Simulation summary

compound	case	theory	remark	segregation energy relative to a substitutional site in bulk NiSi (negative = favorable segregation) [eV]
Al-for-Ni substitution at the coincidence interface of Ta-terminated TaN(0001) (WC structure type) on Pnma NiSi(010)	substituting on the most compressed Ni site, one solute atom per 1.42 nm², matched at 5:19 surface cells, rotated by 7.4°, TaN strained by 3.5% and -3%	r2SCAN	not checked against measurements; an idealized interface, with no sites tried inside the TaN	-0.70
Ni-site Ru at the (111) twin boundary in NiSi (MnP structure type)	substituting for Ni 1.3 Å from the boundary plane, one solute atom per 1.14 nm²	r2SCAN	not checked against measurements	0.27